Calculated properties

r²SCAN with HSE06 band edges run on zinc-blende BP (F-43m, cubic), substitutional lanthanum impurity at the boron site (remark: not converged with the cell's size; unreliable, as a larger cell changes the relaxation energy greatly) finished: relaxation energy (electron capture at charge +1) = 0.15 eV
r²SCAN-D4/SMD//B3LYP-D4 run on aqueous-phase reaction between Si(NH2)3(SiH3) and H2O forming Si(OH)(NH2)3 and SiH4, undissociated solutes at 1 mol L⁻¹ in pure water, no explicit solvent molecules (remark: checked against only a few measurements) finished: Gibbs energy of reaction at 25 °C = -121.4 kJ/mol
RPBE ΔSCF on r²SCAN+rVV10 geometries run on pristine RuAl(110), C atom (bonded to H and 2 C, and to Al and Ru of the surface; one of 2 alike) of intact adsorbed RuCp2, at a coverage of 1.00/nm² (remark: its lab check passed, but had no case like this; partly dissociated, with a bond stretched by over 18%; at best metastable, as a reacted form is lower) finished: core-level C 1s binding energy (from the Fermi level, calibrated to one measured line) = 284.43 eV
r²SCAN + one-dimensional multiphonon theory with HSE06 coupling run on bixbyite In2O3 (Ia-3), Hg on In's site, on the In site with 6 O neighbours at a mean 2.19 Å, net spin 1 μB at charge 0 and 0 μB at charge -1 (remark: the host also self-traps holes; from an extrapolated curve; other routes probably dominate; such values missed their lab check badly, and real capture can be far faster) finished: direct multiphonon capture cross-section at 300 K (hole capture at charge -1) = 7.8e-15 cm²
r²SCAN-D4//ωB97X-D3(BJ) run on an intermediate of the gas-phase oxidative addition RhCl(CO)2 + GeH4 → RhH(GeH3)Cl(CO)2, singlet, with both the old and the new bonds (remark: not checked against measurements) finished: enthalpy at 298 K relative to the separated reactants = -70.1 kJ/mol
LAK ΔSCF on r²SCAN geometries run on In-Ga-Zn oxide (amorphous, 3:2:1 metal atomic ratio), In atom (with a share of the trapped electrons; neighbours O at 2.15, 2.25, 2.27, 2.42 and 2.46 Å; nearest metal Ga at 2.98 Å; 1.86 Å from the defect) at an O vacancy (charge 0; the missing O was bonded to 2 In and 1 Ga; nearest metals In at 1.7 Å, In at 1.9 Å, Ga at 2.6 Å, Ga at 3.1 Å and Ga at 3.4 Å) (remark: not checked against measurements; a learned potential made the glass) finished: core-level In 3d binding-energy shift (relative to its element's mean in the defect-free film) = -0.40 eV
r²SCAN+rVV10 run on low-cristobalite SiO2(101) (single-silanol coverage: 4.9 nm⁻²), band of the symmetric N-C stretch of CH3 bonded to N (mixed with the torsion of OH bonded to Si; Si-O stretch of OH bonded to Si; the lower in wavenumber of 2 such; one mode per cell) at the reacting site after the step O-H* + SiMe2(NMe2)2 → O-SiMe(NMe2)2* + CH4, A_cell = 1.6 nm² (remark: the product may have lower forms) finished: mean length of the stretching bonds = 1.467 Å, Cartesian force constant between the bond's two atoms (along the bond) = 19.0 eV/Å², share of the named motion in the band = 41 %
PBE0-D3(BJ) on r²SCAN+rVV10 geometries run on glassy Ga2O3, reaction Ga-O + H2 → Ga-H + H-O of one molecule with one Ga-O bond, mean from a sample of 3 typical bonds (remark: barely checked against measurements; a learned potential made the glass; probably about 0.2 eV too low, to judge by coupled cluster on molecules; the search is unsure in glasses with a metal; reducing the cations instead may be far more favourable; at some sites the attacked bond doesn't fully break; at some sites a higher saddle may lie on the way) finished: transition-state energy (relative to the free gas and the empty glass) = 2.18 eV
HISS run on ferroelectric orthorhombic HfO2, substitutional indium impurity at the hafnium site, total magnetic moment 2 μB for q = +1 and 1 μB for q = 0 (remark: the same atoms are lower as another defect) finished: mass-weighted displacement ΔQ between the charge states (+1/0) = 3.47 amu^½ Å, largest displacement of an atom between the charge states (+1/0) = 0.17 Å
BEEF-vdW on rev-vdW-DF2 geometries run on bare Cu(100) surface, ordered monolayer of the sulfonic acid C6H6O3S (R-SO3H → RSO3* + ½ H2, R = phenyl), molecules packed at 3.94 per nm², 2 to a cell (remark: this kind of calculation missed its lab check; such changes were mostly too negative) finished: change in work function on coating = -1.82 eV
HSE06 run on zinc-blende GaP (F-43m), Si on Ga's site next to Te on P's site, charge +1, spin 1/2, about C3v symmetry, nucleus: Ga with 4 P at 2.35 to 2.37 Å, 3.35 Å from the atom with the most spin, mean of 3 alike (remark: this charge is never the stable one; the isotropic part lacks core polarization) finished: principal ⁶⁹Ga hyperfine value (smallest in size) = 68.9 MHz, principal ⁶⁹Ga hyperfine value (middle in size) = 69.7 MHz, principal ⁶⁹Ga hyperfine value (largest in size) = 72.0 MHz
ωB97M-V/SMD//B3LYP-D4 run on aqueous cleavage of the Si-H bond of Si-H on the dimer of a nine-atom cage cut from Si(100) and capped with H (a cluster model of silicon) by HF with H3O⁺, adduct-free direct pathway, 1 M etchant as a preformed complex, 3 added explicit waters (remark: this method missed its lab check) finished: Gibbs energy barrier at 25 °C (largest rise from the reactants or any minimum reached first) = 137.6 kJ/mol, log10 of the Eyring rate per bond in s⁻¹ (25 °C, 1 mol/L of preassociated etchant) = -11.3
HSE06 on r²SCAN+rVV10 geometries run on a bilayer of boron phosphide on MoSSe (Se-Mo-S from the bottom) in AbA Bc stacking, sites lettered from the bottom, anions in capitals, strained to a common lattice (remark: not checked against measurements) finished: valence band maximum relative to the vacuum above (at K) = -5.481 eV, share of the valence band maximum on layer 1 from the bottom = 2 %, share of the valence band maximum on layer 2 from the bottom = 98 %, conduction band minimum relative to the vacuum above (at K) = -4.212 eV, share of the conduction band minimum on layer 1 from the bottom = 9 %, share of the conduction band minimum on layer 2 from the bottom = 91 %
r2SCAN run on HfN (Fm-3m), Zr migration by the vacancy mechanism, on Hf's site, paired with a vacancy of Hf (remark: not checked against measurements; activation energies built on it missed their lab check) finished: migration barrier (in all three dimensions) = 4.74 eV, top of the highest hop in which the guest moves (above the lowest guest-vacancy pair) = 4.74 eV
r2SCAN run on Hg-doped GaAs (F-43m, 6.9×10²⁰ cm⁻³, 3.12% of Ga sites substituted), regularly spaced neutral dopants, constrained to the pristine r2SCAN cell, no SO coupling (remark: not checked against measurements) finished: dopant scattering potential for holes (rms matrix element times cell volume, between states 0.55 Å⁻¹ apart and 0.27 eV from the band edge) = 100 eV Å³
r²SCAN+rVV10 run on shorted capacitor of tetragonal (P4mm) PbTiO3 (001) between Ru(0001) electrodes, 11 cation planes thick, ending in TiO2, hcp Ru strained to fit the film, abrupt single-domain model (remark: this method missed its lab check; a band edge is near the Fermi level in r2SCAN+rVV10, so carriers may spill into the film; electrons in the film probably pin an interface's barrier; includes any change in the interface's bonding) finished: change in the electron barrier on polarization switching (pointing away from the electrode minus toward it) = 0.18 eV
HSE06 run on N_O close to the interface of the a-SiO2/a-InGaZnO4 heterostructure, model no. 2, 3.5 Å deep in a-InGaZnO4, measured from interface 2 (remark: one site in one model; a metastable level; the glass itself may hold the carrier; includes a wider rearrangement of the stack; an unsure charge correction; its depth differs with its charge; this method missed its lab check) finished: transition level above valence band of amorphous InGaZnO4 (+4/+3) = 0.80 eV
G0W0@ωB97X-D3(BJ)//ωB97X-D3(BJ) run on gaseous BiCl, name: bismuth monochloride (remark: not checked against measurements) finished: binding energy of occupied level 7 (counted from the highest, with levels of like energy grouped) = 24.4 eV
DD-r²SCAN + one-dimensional multiphonon theory with HSE06 coupling run on zinc-blende GaAs (F-43m, cubic), substitutional rhodium impurity at the gallium site, total magnetic moment 0 μB for q = +2 and 1 μB for q = +1 (remark: such values missed their lab check badly, and real capture can be far faster) finished: direct multiphonon capture cross-section at 300 K (hole capture at charge +1) = 6.1e-16 cm²
scalar-relativistic CCSD(T) run on free pair of neutral cobalt and rhodium atoms, lowest state found, impact parameter b = 0, vs. Ecm (remark: not checked against measurements; a point of its curve is missing; less sure, as one determinant describes the pair poorly) finished: distance of closest approach (at 10 eV) = 1.446 Å
r2SCAN run on V_O with added S near the a-Al2O3/a-In3GaZn2O8 interface, 0.4 Å deep in a-In3GaZn2O8, measured from interface 1 (remark: one site in one model; the glass itself may hold the carrier; the passivant doesn't stay bonded at the defect; includes a wider rearrangement of the stack; an unsure charge correction; its depth differs with its charge; the same calculation in HSE06 missed its lab check) finished: transition level above valence band of amorphous In3GaZn2O8 (+6/0) = 1.03 eV
RPBE//r²SCAN+rVV10 run on HfF4(100) with a single HfF4 unit added, reaction Hf* + 4 F* + Ga(NMe2)3(g) → HfF3(NMe2)(g) + GaF(NMe2)2(g) at the added Hf atom (originally bonded to 6 F), A = 1.52 nm² per surface cell (remark: r2SCAN+rVV10 missed its lab check on which materials etch) finished: overall reaction energy per atom removed = 0.14 eV
HSE06-D3//r²SCAN+rVV10 run on hexafluoroacetylacetone (enol) adsorbed on bare wurtzite ZnO(10-10), coverage 0.75 per nm², reacted: split into C5HO2F6 (on Zn) and H (on O), 1 O-H bond opened (remark: not checked against measurements; other products may be lower) finished: reactive adsorption energy from the gas (negative if exothermic) = -2.47 eV
LDA on r²SCAN+rVV10 geometries run on wurtzite-type Ga0.67Sc0.33N(0001) capacitor with V-terminated VN(111) electrodes at zero bias, rock-salt VN contacts strained to fit a film 8 cation layers thick, ordered alloy with the less common cation in zigzag chains, single polarization domain (remark: the same calculation in HSE06 missed its lab check; an interface reacted; rough, as the potential in the film isn't linear) finished: electron barrier (interface that the polarization points away from) = 0.98 eV, electron barrier (interface that the polarization points toward) = 1.01 eV, hole barrier (interface that the polarization points away from) = 2.05 eV, hole barrier (interface that the polarization points toward) = 2.03 eV
LDA run on Ho-substituted polar orthorhombic HfO2 with Ho on 6.25% of cation sites and 1.56% of the O sites vacant to compensate it, cell and ions relaxed to zero stress, single Hf30Ho2O63 SQS cell, single-domain state, 1 along the long axis, 3 along P measured from the fluorite phase (remark: not checked against measurements) finished: piezoelectric constant d33 = -2.6 pm/V, piezoelectric constant d31 = -0.8 pm/V, piezoelectric constant d32 = -2.1 pm/V, piezoelectric constant d15 = -1.2 pm/V, piezoelectric constant d24 = 7.6 pm/V, piezoelectric constant d33,f of a clamped film (along c) = -3.61 pm/V
HSE06 run on ZrSiO4 (I41/amd, tetragonal), bromine interstitial, in the lowest-lying minimum on its diffusion path (remark: a rival form or path lies close; not checked against measurements) finished: lowest principal value of the elastic dipole (positive if it expands the crystal) (charge +1, Fermi level at the valence band top) = 9.6 eV, middle principal value of the elastic dipole (positive if it expands the crystal) (charge +1, Fermi level at the valence band top) = 25.6 eV, highest principal value of the elastic dipole (positive if it expands the crystal) (charge +1, Fermi level at the valence band top) = 26.9 eV
CCSD(T)//ωB97X-D3(BJ) run on gaseous Ni(MeCp)H, name: hydrido(methylcyclopentadienyl)nickel (remark: not checked against measurements) finished: vertical ionization energy = 8.11 eV, vertical electron affinity = 1.19 eV, adiabatic electron affinity = 1.24 eV, anion vertical detachment energy = 1.69 eV
r²SCAN-D4/SMD//B3LYP-D4 with no outer waters run on aqueous conversion of [ReO2(C6H6O7)(OH)(H2O)] (distorted octahedral, singlet, ligand bound by 1 alcohol O and 1 carboxyl O, protonated at carboxyl O ×2) to [ReO2(C6H6O7)(OH)] (octahedral, singlet, ligand bound by 1 alcohol O and 2 carboxyl O, protonated at carboxyl O ×2), balanced by liquid water; ligand, in any protonation state: citrate (remark: not checked against measurements) finished: standard Gibbs energy change at 25 °C = -10.7 kJ/mol
PW6B95-D3(BJ)//ωB97X-D3(BJ) run on gas-phase ligand exchange Ir(Me-amd)(CO)2 + Zn(C2H5)2 → Ir(C2H5)(CO)2 + Zn(Me-amd)(C2H5), Me-amd: N,N'-dimethylacetamidinate (remark: not checked against measurements; DFT didn't confirm the whole path; the saddle lies below the separated products; part of the path wasn't followed, so the barrier may be higher) finished: transition-state enthalpy at 298 K (relative to the separated reactants, singlet path) = 6.8 kJ/mol
HSE06 on r²SCAN+rVV10 geometries run on ferroelectric Pca21-phase HfO2 with uncompensated V_O (1.56% of O sites), Hf32O63 supercell of a (001) film at 0% biaxial strain, uniform switching path where polar and spacer layers trade places in function finished: computed band gap (at the transition state) = 2.7 eV
r²SCAN+rVV10 run on a single Ga adatom on Zn(0001) finished: distance to the nearest Zn atom (at its lowest site) = 2.68 Å, height above the clean surface's outermost atom (at its lowest site) = 2.12 Å, Bader charge (at its lowest site) = 0.18 e, magnitude of its Hirshfeld spin moment (at its lowest site) = 0.00 μB
r2SCAN run on amorphous In-Ga-Zn oxide (In:Ga:Zn = 1:4:1), Ga atom (bonded to 4 O; 2.76 Å from the defect) at interstitial H (charge -1; as a hydroxyl; nearest metals Ga at 2.4 Å, Zn at 2.5 Å, Ga at 2.8 Å, In at 2.8 Å and Zn at 3.0 Å) (remark: not checked against measurements; a learned potential made the glass; metals trap two of the electrons, and in HSE06 such forms are almost never as stable as charge +1; without the cell's charged background, about 0.2 eV higher per unit of positive charge; with the core hole its sign may differ) finished: initial-state Ga 1s binding-energy shift (relative to its element's mean in the defect-free film) = -0.01 eV, initial-state Ga 1s binding-energy shift (relative to the same atom without the defect) = 0.05 eV